compound & space group & functional & remark & E_f [eV/atom] \\
\hline
TaNbRu3Co3 & P4mm & DFT-r2SCAN & - & -0.08 \\
Mg2PbSiAs4 & I-4 & DFT-HSE06 & - & -0.32 \\
Ca2AlGeP & P2_1/m & PET-OMAD-S (machine-learned potential) & - & -0.78 \\
HfTiSn2S4Se4 & P1 & DFT-r2SCAN & doubtful: it includes the strain energy of another functional's geometry & -0.94 \\